{"formula": "amorphous InGaZnO4", "case": "Zn atom (bonded to 5 O; 2.81 Å from the defect) at an O vacancy holding one H (charge -1; as H on metal; the missing O was bonded to 3 In and 1 Zn; nearest metals Zn at 1.7 Å, In at 2.0 Å, In at 2.3 Å, In at 2.3 Å and Zn at 3.0 Å)", "xc": "DFT-r2SCAN", "remark": "not checked against measurements; a learned potential made the glass; it may ionize in a larger cell; metals trap two of the electrons, and in HSE06 such forms are almost never as stable as charge +1; without the cell's charged background, about 0.2 eV higher per unit of positive charge; with the core hole its sign may differ", "initial-state contribution to the Zn 1s binding energy shift from the average over Zn atoms in the defect-free film [eV]": 0.01, "initial-state Zn 1s core-level binding energy shift relative to the same atom in the defect-free structure [eV]": -0.01}